1. gaseous Gd(C12H22NO2)3 (C12H22NO2 has SMILES CCC(C=C([O-])C(C)(C)C)=NCCOC), from the crystal with space group P-1, 2 formula units per primitive cell, hypothetical packing copied from the Nd analogue: rev-vdW-DF2 lowest harmonic wavenumber 22 cm-1